DFT results

| crystal | symmetry | method | mean electron mass [electron masses] |
|---|---|---|---|
| Na3Cr3SnSe8 | R-3m | DFT (r2SCAN) | 0.21 |
| MgSnI4 | C2/m | r²SCAN+rVV10 | 0.46 |
| MnTcO4Br | C2/m | r²SCAN+U | 8.60 |
| Rb2SbBrCl6 | P-1 | r²SCAN+rVV10 | 0.58 |
| ordered ZnTe0.25Se0.75 | R3m | r²SCAN+rVV10 | 0.13 |
| KMnP | P4/nmm | DFT (r2SCAN) | 1.60 |
| CuPtTaO6 | P42nm | DFT (r2SCAN) | 6.10 |
| C21H12OS2 | P2/c | r²SCAN+rVV10 | 1.80 |
| RhF4 | P21/c | r²SCAN+rVV10 | 9.00 |
| YSb3Se6 | P21/m | r²SCAN+rVV10 | 0.40 |
| BiMoO4Br | C2/m | DFT (r2SCAN) | 1.60 |
| K2NaMgBr5 | Cmc21 | r²SCAN+rVV10 | 0.36 |
| Ag2AlGeS4 | I-4 | DFT (r2SCAN) | 2.30 |
| Rb6ZnBr8 | R-3 | r²SCAN+rVV10 | 0.60 |
| ordered K0.5Na0.5InBr3 | R3 | r²SCAN+rVV10 | 0.76 |
| RbAs2Cl8 | C2/m | r²SCAN+rVV10 | 9.90 |